compound, space group, method, magnetic moment [μB/atom]
NiRhF₆, P3̄, LDA, 0.21